Simulation summary

When the Si_Zr-Sr_Zr associate in monoclinic ZrO₂ in P2₁/c (charge -2, C1 symmetry, local vibrational mode: the highest of 3, mainly a stretch of O-Si) is calculated with DFT-r2SCAN (remark: its lab check passed, but had no case like this; the structure may be metastable in r2SCAN), the harmonic vibrational frequency shift on substituting ³⁰Si for the defect's ²⁸Si is -12.6 cm⁻¹ and the change in harmonic vibrational frequency on ¹⁸O labelling of one ¹⁶O lying 1.61 Å from the Si of the defect is -28.6 cm⁻¹.

When the reaction of water with Si(SiH₃)₃-Cl (a cluster model for silicon previously etched with a halogen) that breaks the Si-Cl bond in aqueous solution (no added explicit waters, c(etchant) = 1 mol dm⁻³, adduct-free direct pathway) is calculated with PBE0-D3(BJ)/SMD//B3LYP-D4 (remark: this method missed its lab check; the change with temperature is unreliable), the lg(k/s⁻¹) per bond from Eyring theory in pure H2O at 80 °C is -3.7 and the lg(k/s⁻¹) per bond from Eyring theory in pure H2O at 160 °C is -1.5.